First-principles data

Compound & Symmetry & Theory & Result \\
\hline
triclinic Cs$_{2}$H$_{2}$TeSe & P1, no. 1 & r2SCAN & highest phonon frequency at q = 0 for the cell used in the calculation 2364 1/cm \\
orthorhombic LaCuZn$_{2}$Ge & Fmm2, no. 42 & PET-MAD-S 1.6 (machine-learned potential) & highest phonon frequency at q = 0 for the cell used in the calculation 228.5 1/cm \\
orthorhombic ordered KCuSe$_{0.75}$S$_{0.25}$ & Imm2, no. 44 & HSE06 & highest phonon frequency at q = 0 for the cell used in the calculation 267.1 1/cm; KCuSe–KCuS mixing energy (P63/mmc endmembers as reference) 3.793 meV per atom \\
monoclinic ordered Mg$_{0.2}$Zn$_{0.8}$Se$_{0.4}$S$_{0.2}$Te$_{0.4}$ & Cm, no. 8 & PBEsol & highest phonon frequency at q = 0 for the cell used in the calculation 334.0 1/cm; MgZn$_{4}$Se$_{3}$Te$_{2}$–MgZn$_{4}$S$_{3}$Te$_{2}$ mixing energy (Cm endmembers as reference) 2.139 meV per atom \\